a 5-layer stack of BN in Ab Bc Cb Ba Ac stacking (bottom-up stacking notation, uppercase anions) was studied in optB86b-vdW (remark: not checked against measurements), where its a (fixed at the monolayer value) equals 2.510 Å, its interlayer adhesion energy per interface equals 25.48 meV/Å², its electrostatic potential offset between vacuum plateaus (top minus bottom) equals 432.6 mV and its out-of-plane 2D polarisation (positive upwards) equals 3.830 pC/m.
Within optB86b-vdW, a vertical heterostructure of WSe2, MoSe2 and WSe2 monolayers stacked AbA BaB AbA from the bottom up (anion positions in capital letters, lowest plane first, strained to remove the lattice mismatch) (remark: not checked against measurements) is found to have a lattice parameter a of 3.295 Å, an interlayer adhesion energy per interface of 25.38 meV/Å², an electrostatic potential offset between vacuum plateaus (top minus bottom) of 0.0 mV and an out-of-plane 2D polarisation (positive upwards) of 0.000 pC/m.
Within optB86b-vdW, 3-layer WS2 with AbA BcB AbA stacking (bottom-up stacking notation, uppercase anions) (remark: not checked against measurements) is found to have an a (fixed at the monolayer value) of 3.168 Å, an interlayer adhesion energy per interface of 24.99 meV/Å², an electrostatic potential offset between vacuum plateaus (top minus bottom) of 0.0 mV and an out-of-plane 2D polarisation (positive upwards) of 0.000 pC/m.
AbA-BcB-CbC-stacked 3-layer WSe2 (bottom-up stacking notation, uppercase anions) was studied in r2SCAN+rVV10, where its a (fixed at the monolayer value) equals 3.303 Å.